First-principles data

Formula & Space group & Case & Theory & Remark & Result \\
\hline
ordered Mg$_{0.5}$Cd$_{0.5}$Se & P$\bar{4}$m2 & - & DFT-r2SCAN & - & average lattice thermal conductivity at 300 K 8.095 W m⁻¹ K⁻¹; basal-plane (⊥ c) lattice thermal conductivity at T = 300 K 8.701 W m⁻¹ K⁻¹; c-axis lattice thermal conductivity at 300 K 6.883 W m⁻¹ K⁻¹; orientation-averaged phonon thermal conductivity at 300 K for isotopically pure material 8.399 W m⁻¹ K⁻¹ \\
CaZnSi$_{2}$N$_{4}$ & I$\bar{4}$ & - & DFT-r2SCAN & - & average lattice thermal conductivity at 300 K 7.707 W m⁻¹ K⁻¹; basal-plane (⊥ c) lattice thermal conductivity at T = 300 K 8.072 W m⁻¹ K⁻¹; c-axis lattice thermal conductivity at 300 K 6.976 W m⁻¹ K⁻¹; orientation-averaged phonon thermal conductivity at 300 K for isotopically pure material 7.809 W m⁻¹ K⁻¹ \\
MgCN$_{2}$ & R$\bar{3}$m & - & PET-MAD-S 1.6 (machine-learned potential) & - & average lattice thermal conductivity at 300 K 22.84 W m⁻¹ K⁻¹; basal-plane (⊥ c) lattice thermal conductivity at T = 300 K 21.76 W m⁻¹ K⁻¹; c-axis lattice thermal conductivity at 300 K 25.01 W m⁻¹ K⁻¹; orientation-averaged phonon thermal conductivity at 300 K for isotopically pure material 23.65 W m⁻¹ K⁻¹ \\
HfGe3O8 & P2/m & - & PET-OMat-S (machine-learned potential) & - & average lattice thermal conductivity at 300 K 15.06 W m⁻¹ K⁻¹; orientation-averaged phonon thermal conductivity at 300 K for isotopically pure material 15.34 W m⁻¹ K⁻¹ \\
TiSi$_{3}$C$_{4}$ & P$\bar{4}$m2 & at 16 GPa & DFT-PBEsol & doubtful: two programs disagree under PBEsol & average lattice thermal conductivity at 300 K 109.0 W m⁻¹ K⁻¹; basal-plane (⊥ c) lattice thermal conductivity at T = 300 K 143.1 W m⁻¹ K⁻¹; orientation-averaged phonon thermal conductivity at 300 K for isotopically pure material 121.4 W m⁻¹ K⁻¹ \\
LiVOsSn & F$\bar{4}$3m & - & DFT-r2SCAN & - & average lattice thermal conductivity at 300 K 11.05 W m⁻¹ K⁻¹; orientation-averaged phonon thermal conductivity at 300 K for isotopically pure material 11.30 W m⁻¹ K⁻¹ \\
GaAl$_{2}$N$_{3}$ & P4/nmm & - & PET-OMat-S+D3(BJ) (machine-learned potential) & - & average lattice thermal conductivity at 300 K 19.92 W m⁻¹ K⁻¹; basal-plane (⊥ c) lattice thermal conductivity at T = 300 K 21.97 W m⁻¹ K⁻¹; c-axis lattice thermal conductivity at 300 K 15.81 W m⁻¹ K⁻¹; orientation-averaged phonon thermal conductivity at 300 K for isotopically pure material 20.04 W m⁻¹ K⁻¹ \\
ordered Mg$_{0.5}$Cd$_{0.5}$Te & P$\bar{4}$m2 & at 1 GPa & PET-MAD-S 1.6 (machine-learned potential) & - & average lattice thermal conductivity at 300 K 5.730 W m⁻¹ K⁻¹; basal-plane (⊥ c) lattice thermal conductivity at T = 300 K 5.835 W m⁻¹ K⁻¹; c-axis lattice thermal conductivity at 300 K 5.520 W m⁻¹ K⁻¹; orientation-averaged phonon thermal conductivity at 300 K for isotopically pure material 5.854 W m⁻¹ K⁻¹ \\